DFT results

Ni3Mo (Pm-3n) by RPA@r²SCAN -> total-energy difference E − E_Pmmn 78.42 meV per atom